At the PBEsol on HSE06 geometries level, the magnesium–magnesium complex (Mg_{Hf}–Mg_{Hf}) in o-hafnium oxide (space group Pca2_1) (charge -1, spin 1/2, about C1 symmetry, nucleus: Hf with 7 O at 2.04 to 2.30 Å, 2.3 Å from the atom with the most spin) (remark: this charge is never the stable one; the electron may be partly the host's own) shows a spin density integrated over the atom's Voronoi cell of -0.006 electrons.